{"compound": "Na13Cd3", "space_group": "Amm2", "system": "(011) surface", "method": "r2SCAN+rVV10", "specific surface energy [J/m^2]": 0.28}